Task: estimate the optB88-vdW result for W3MoS4O4 (Pm) (-2% uniaxial strain along [100]).
Answer: atomic volume 14.7 Å³ per atom

Q: What does HSE06 give for Ge5Si2C (Cmm2) (at 12 GPa)?
A: The atomic volume is 17.0 Å³ per atom.